strontium phosphide [I-42d, #122] was studied in DFT-r2SCAN, where its electronic band gap at the r2SCAN level without SOC equals 0.36 eV.
NaCaGeO₃(OH) [P2₁, #4] was studied in DFT-r2SCAN, where its distance to the convex hull equals 0.0 meV atom⁻¹, its cohesive energy Ec equals 4.76 eV per atom and its mass per unit volume equals 3.36 g/cm^3.
Within r²SCAN+rVV10, C₄H₅CdClN₂O₃ [P2₁/c, #14] is found to have a nearest-neighbour H–Cl distance of 2.27 Å and a nearest-neighbour Cd–N distance of 2.28 Å.
Within r²SCAN+rVV10, C₈H₁₇N₅O₅Zn [C2, #5] is found to have a ΔEf of -0.44 eV per atom.